At the DFT-r2SCAN level, TaMoRuCo4Rh in Amm2, No. 38 (+3% [100] uniaxial strain) shows a longest distance from Mo to its first shell of neighbours of 2.668 Å and a mean transverse strain of -0.687 %. At the vdW-DF-C09 level, ordered W0.5Mo0.5O3 in R3m, No. 160 ((0001) plane strained biaxially by -1.5%, remaining dimensions unchanged) shows a mean electron mass of 0.74 electron masses. At the PBEsol+DMFT level, MnCu5 in Cmmm, No. 65 shows a largest lasting moment of a d shell in the paramagnet of 3.580 μB and a largest instantaneous moment of a d shell of 3.700 μB. At the DFT-r2SCAN level, Ta4Nb3 in P6/mmm, No. 191 shows a density of states within about 0.2 eV of the Fermi level of 0.903 states/eV per atom, a shear modulus (Hill average) of 50.25 GPa, a Young's modulus (Hill average) of 138.5 GPa, an elastic constant C11 of 265.9 GPa, an elastic constant C12 of 151.8 GPa and an elastic constant C13 of 140.8 GPa.